surface decomposition of Al(CH3)3Cl* to Al(CH3)3* + Cl* on the Al termination of θ-CuAl2(001) by rev-vdW-DF2 (remark: this method puts whole depositions too far uphill) => reaction energy for separately adsorbed reactants and products -0.15 eV
bare Co(0001) slab, reaction Hf(NMe2)4 → Hf(NMe2)3* + NMe2* (Hf(NMe2)4 = tetrakis(dimethylamido)hafnium) at a full inhibitor layer of ethanol (bound by EtOH → C2H5O* + ½ H2; 5.4 per nm²), less one molecule per cell,, 1.47 nm² cell by optB88-vdW//r2SCAN+rVV10 (remark: not checked against measurements; the reference layer relaxed to a lower form) => ΔEr for forming the adsorbed products from the non-interacting reactants 1.12 eV
IrAl(110), Al/Ir-terminated: SiC* → C* + Si* by rev-vdW-DF2 (remark: not checked against measurements) => reaction energy for separately adsorbed reactants and products -0.25 eV
reaction SiI* + H* → HI* + Si* on Mo(110) by RPBE//rev-vdW-DF2 (remark: not checked against measurements) => reaction energy for separately adsorbed reactants and products 1.46 eV
the reaction Ir(CH3C(O)CC(CH3)O)(C2H4)2* → Ir(C2H4)2* + CH3C(O)CC(CH3)O* on Ir(211) by r2SCAN+rVV10//rev-vdW-DF2 (remark: this method puts whole depositions too far uphill) => reaction energy for separately adsorbed reactants and products -0.96 eV
the reaction AlH3Cl* + NiCl* → AlH2Cl* + NiHCl* on Al/Ni-terminated NiAl(110) by RPBE//rev-vdW-DF2 (remark: this method puts whole depositions too far uphill) => reaction energy for separately adsorbed reactants and products -0.23 eV
amorphous-phase La2Si2O7, reaction La-O + H2O → La-OH + H-O of one molecule with one La-O bond, at one 2.75 Å bond picked for a low transition state, with the attacked La bonded to 8 O, and the leaving O to 1 Si and 2 La at angles of 92° and 98° to the bond by PBE0-D3(BJ) on r2SCAN+rVV10 geometries (remark: the same calculation in r2SCAN+rVV10 missed its lab check on reaction energies; a learned potential made the glass; other bonds change too; the search is unsure in glasses with a metal; the attacked bond doesn't fully break; the product is barely a minimum) => ΔrE relative to the infinitely separated molecule and glass, negative if exoergic -0.64 eV
CHCC* dissociation to CH* + C2* on Si-terminated MoSi2(112) (tetragonal phase) by rev-vdW-DF2 (remark: not checked against measurements; the surface itself rearranges) => reaction energy for separately adsorbed reactants and products 0.83 eV